First-principles data

Compound & Case & Functional & Remark & Transition-state energy of an earlier step on adsorption (relative to the separated reactants) [eV] \\
\hline
amorphous Al$_2$O$_3$ film surface with an areal OH density of 7.2/nm² & reaction O-H* + SiH2Cl2 → O-SiH2Cl* + HCl, 1.11 nm² of surface per supercell & r²SCAN+rVV10 & this method missed its lab check on barriers; a lower path may exist; an adduct forms first, over the path's highest saddle; one patch of a glass that a learned potential made; the saddle covers only part of the step; the slab has a lower form & -0.42 \\